PBE+U run on Sn₂CoMnO₆ in R3 (remark: not the ground state) finished: total magnetic moment per atom = 0.80 μB/atom
r2SCAN meta-GGA run on MoVN₂ in P3̄m1, (101̄0)-oriented surface, 9.7 Å film (remark: doubtful: it includes the strain energy of another functional's geometry) finished: E_surf = 2.24 J m⁻²
PET-OMat-S (machine-learned potential) run on HfTi3 in P4/mmm, Mo substituting for Hf, 1 in 8 finished: ΔE_sub = 0.10 eV
PBE0 run on orthorhombic potassium tetrathioantimonate finished: computed VBM–CBM gap = 4.04 eV
DFT (PBEsol) run on ordered In₀.₂₅Ga₀.₂₅Al₀.₅As₀.₅Sb₀.₅ in Fmm2 finished: volume = 27.1 Å3/atom
DFT (PBEsol) run on CoTiSi in Pnma, (001)-oriented surface, 13.8 Å film finished: WF = 3.81 eV
Stillinger-Weber (force field) run on ordered Zn₀.₅Cd₀.₅S in P4̄m2 finished: Θ_D (elastic) = 321.4 K
PBE+D3(BJ) run on TaAsCl in R3m, sheet, 3 layers finished: cleaving energy = 0.55 J m⁻²
DFT (PBE) run on CuSnO₂, Ga_Cu center in a sheet, 11.1% Ga finished: geometric thickness (center to center of the outermost atoms) = 1.542 Å, mean distance between the dopant and its 4 nearest neighbours = 1.925 Å, ΔA_atom/A_atom = 1.183 %
DFT (PBEsol) run on chalcopyrite ZnGeAs2 in I-42d, neutral Zn vacancy, 32-atom cell finished: average outward breathing displacement of the defect's nearest neighbours = -0.295 Å, displacement d_max of the most displaced host atom = 0.304 Å
PET-OMat-S (machine-learned potential) run on SnCrCuS₄ in Imma, Ga_Sn center, 1 in 4 finished: ΔE_sub = -0.13 eV
DFT (PBE) run on rock-salt CsCl in Fm-3m finished: computed E_g (direct) = 4.869 eV [measured: CsCl (Pm-3m): band gap 8.3 eV]
DFT (PBE) run on stishovite (silicon dioxide) in P4₂/mnm, (100)-oriented surface, 19.0 Å film finished: CBM depth below vacuum = 3.92 eV [measured: SiO2 (amorphous): electron affinity 0.9 eV (298 K)]
DFT (PBE) run on Nb₂HfSrO₈ in Cm (remark: doubtful) finished: hole eff. mass (directional harmonic avg.) = 3.324 m₀
DFT (PBEsol) run on Ti2WMoSi4 in Pmm2, Zr substituting for Ti (next to 6 Si, 2 Ti and 4 W), 1 in 8 finished: ΔE_sub = 0.51 eV
DFT (PBEsol) run on Co₂AgNaO₄ in C2/m finished: unit cell dimension a = 11.14 Å, lattice parameter b = 2.866 Å, lattice parameter c = 5.002 Å, ρ = 6.609 g/cm3, average nearest-neighbor distance ⟨d_NN⟩ = 2.033 Å, conventional-cell β = 100.4 deg